Simulation summary

compound	symmetry	theory	result
ZnIn$_2$Te$_2$Se$_2$	P1, no. 1	GW (G₀W₀@r2SCAN)	calculated energy band gap 1.88 eV
Ag$_2$Sn$_3$Se$_8$	C2/m, no. 12	r2SCAN+rVV10	4d-projected local density of states at the Fermi level per eV per silver atom 0.24; 5s-projected local density of states at the Fermi level per eV per tin atom 0.011; 5p-projected local density of states at the Fermi level per eV per tin atom 0.023; 4p-projected local density of states at the Fermi level per eV per selenium atom 0.40
Pb2CrF7	P21/c	r2SCAN+U	distance between the nearest chromium and fluorine atoms 1.89 Å; distance between the nearest lead and fluorine atoms 2.34 Å
BiCuO(AsO$_4$)	P-1, no. 2	r2SCAN	energy above the hull (EAH) 35 meV atom⁻¹; cohesive energy (E$_{coh}$) 4.14 eV atom⁻¹; crystallographic density D$_x$ 6.45 g/cm3; ΔH$_f$ (incl. SOC) -1.173 eV atom⁻¹